Computed values

| Crystal | Theory | Remark | W–V pair migration energy along [12̄10] (Ru sites) [eV] | W–V pair migration energy along [101̄2̄] (Ru sites) [eV] |
|---|---|---|---|---|
| tungsten diffusion along the (101̄1)[12̄10] symmetric tilt grain boundary in hexagonal close-packed ruthenium | r2SCAN meta-GGA | this method missed its lab check | 2.01 | 2.59 |